First-principles data

We ran LDA on Ni at the Σ5 (310)[001] symmetric tilt grain boundary of Rh (fcc) (taking the place of rhodium atoms, 1.09 solute atoms per square nanometre) (remark: the functionals differ on the solute's moment) and found that its Ni dopant magnetic moment is 0.00 μB.